Compound & Space group & Functional & Remark & Result \\
\hline
tetragonal MgTi₂Cu₃ & P4/mmm & LDA & doubtful: it includes the strain energy of another functional's geometry & energy of formation -0.04 eV per atom \\
In6P3SbAs2 & C2/m & r²SCAN & - & bulk modulus 73 GPa \\